DFT results

Calculations on BFeW(210) (#62) with r2SCAN meta-GGA yield a surface formation energy of 3.10 J/m².